Crystal, System, Theory, Remark, Result
amorphous HfO2 with 6.7 OH/nm², "reaction aniline → aniline* (which only swaps a proton with the surface), at a gas pressure of 10 Pa, in a 1.19 nm² simulation cell", transition-state theory on HSE06-D3(BJ)//r2SCAN+rVV10, "r2SCAN+rVV10 missed its lab check on sticking probabilities; one patch of a glass that a learned potential made; other bonds change too; the saddle may be that of another motion; the step only swaps a proton, and leaves the molecule whole; with estimated vibrations", "decadic logarithm of the reverse reaction rate constant, k in s⁻¹, at 250 °C 1.8"
clean W(110) surface, "reaction Hf(NO3)4 → HfN4O12* (with its ring open) at a full inhibitor layer of bis(dimethylamino)dimethylsilane (bound by SiMe2(NMe2)2 → SiC4H12N* + C2H6N*; 1.3 per nm²), at a gas pressure of 10 Pa, in a 1.48 nm² simulation cell", transition-state theory on optB88-vdW//r2SCAN+rVV10, "not checked against measurements; a product has no bond to the surface, and might desorb; other bonds change too; with estimated vibrations", "decadic logarithm of the reverse reaction rate constant, k in s⁻¹, at 250 °C -56.1"
clean Mo(110) surface, "reaction C2H3O* → CH3* + CO* at a full inhibitor layer of acetic acid (bound by AcOH → C2H3O* + O* + ½ H2; 3.9 per nm²), surface cell area 1.54 nm²", transition-state theory on rev-vdW-DF2//r2SCAN+rVV10, r2SCAN+rVV10 missed its lab check on layers' densities and losses; the products may lie far above their lowest places, "decadic logarithm of the reverse reaction rate constant, k in s⁻¹, at 250 °C 10.4"
bare TiN(100), "reaction RuO4 → RuO3* + O* at a full inhibitor layer of 1,3-dimethylimidazol-2-ylidene (bound by IMe → C5H7N2* + ½ H2; 3.4 per nm²), less one molecule per cell,, 1.78 nm² cell, gas at 10 Pa", transition-state theory on rev-vdW-DF2//r2SCAN+rVV10, "not checked against measurements; from a constrained structure, not a true saddle; its electronic state is in doubt; other bonds change too; with estimated vibrations", "decadic logarithm of the reverse reaction rate constant, k in s⁻¹, at 250 °C 3.0; log10 of the reaction probability per surface collision at 250 °C 0.0"
amorphous Al2O3 with 7.2 OH/nm², "reaction [C2H5S2]* + MoO2Cl2 → Cl* + [C2H5S2]MoO2Cl at a full inhibitor layer of 1,2-ethanedithiol (bound by ethanedithiol + OH* → C2H5S2* + H2O; 2.7 per nm²), at a gas pressure of 10 Pa, in a 1.11 nm² simulation cell", transition-state theory on rev-vdW-DF2//r2SCAN+rVV10, not checked against measurements; an unconfirmed saddle; in the adsorbed product the ligand only bridges to the surface; one patch of a glass that a learned potential made; the slab has a lower form; with estimated vibrations, "decadic logarithm of the reverse reaction rate constant, k in s⁻¹, at 400 °C 7.4"
amorphous SiO2 with 4.1 OH/nm², "reaction O-H* + Hf(NMe2)4 → O-Hf(NMe2)3* + HNMe2 (Hf(NMe2)4 = tetrakis(dimethylamido)hafnium) at a full inhibitor layer of 2,2,6,6-tetramethyl-3,5-heptanedione (enol) (bound by Hthd + OH* → C11H19O2* + H2O; 1.4 per nm²), less one molecule per cell,, at a gas pressure of 10 Pa, in a 1.45 nm² simulation cell", transition-state theory on rev-vdW-DF2//r2SCAN+rVV10, "not checked against measurements; from a constrained structure, not a true saddle; one patch of a glass that a learned potential made; other bonds change too; the slab has a lower form; with estimated vibrations", "decadic logarithm of the reverse reaction rate constant, k in s⁻¹, at 250 °C -9.4"
clean Ru(0001) surface, "reaction Ru(EtCp)2 → C14H17Ru* + H* (by C-H scission; Ru(EtCp)2 = bis(ethylcyclopentadienyl)ruthenium) at a full inhibitor layer of benzenethiol (bound by PhSH → C6H5* + S* + ½ H2; 1.9 per nm²), less one molecule per cell,, at a gas pressure of 10 Pa, in a 1.57 nm² simulation cell", transition-state theory on rev-vdW-DF2//r2SCAN+rVV10, "not checked against measurements; an unconfirmed saddle; no path to this product was searched; the inhibitors move aside, over an unknown barrier; with estimated vibrations", "decadic logarithm of the reverse reaction rate constant, k in s⁻¹, at 250 °C 0.5"
clean Cu(111) surface, "reaction Ru(chd)(CO)3 → RuC8H7O2* + H* + CO* (in which further bonds part too; Ru(chd)(CO)3 = tricarbonyl(1,3-cyclohexadiene)ruthenium), at a gas pressure of 10 Pa, in a 0.88 nm² simulation cell", transition-state theory on optB88-vdW//r2SCAN+rVV10, "r2SCAN+rVV10 missed its lab check on sticking probabilities; a lower, reacted state exists; other bonds change too; with estimated vibrations", "decadic logarithm of the reverse reaction rate constant, k in s⁻¹, at 250 °C -0.2"